With r2SCAN+rVV10, we obtain for RbBiP$_2$S$_6$ in P2$_1$ a net moment of 0.00 μB per atom.

Calculations on Na$_2$ThP$_2$ in P$\bar{3}$m1 with r2SCAN+rVV10 yield a density of 4.64 g/cm³, an energy above competing phases of -17 meV/atom and a cohesive energy of 4.17 eV/atom.

Calculations on CoMnSi$_2$N$_4$ in Pc with r²SCAN yield a volume of 10.4 Å³ per atom.

Calculations on NaInS$_2$ in P2 (start: r²SCAN) with G0W0@r2SCAN yield a least direct gap by G0W0 from r2SCAN of 1.81 eV and an excess of the least direct gap over the band gap by G0W0 from r2SCAN of 0.60 eV.